crystal  system  method  remark  C_Q(¹⁷O) [MHz]
amorphous InGaZnO4  O atom (bonded to 2 Ga and 1 Zn; 3.11 Å from the defect) at an O vacancy (charge +2; the missing O was bonded to 1 In, 1 Ga and 1 Zn; nearest metals Zn at 2.0 Å, Ga at 2.3 Å, In at 2.5 Å, Ga at 3.1 Å and Ga at 3.3 Å)  LAK on r2SCAN geometries  such values missed their lab check; a learned potential made the glass  5.36